Computed values

Compound; Space group; System; Functional; net spin moment [μB/atom]
CrSiTe3; R-3; 2D form, 1 ML; DFT (PBE); 0.60